Calculations on the (11-20) surface of Co3PtNi2 [No. 156] (7.7 Å thick layer) with HSEsol yield a calculated bandgap energy of 0.00 eV.
With PBEsol, we obtain for ordered Ba2As0.5P0.5 [No. 123] a heat of formation of -0.89 eV atom⁻¹.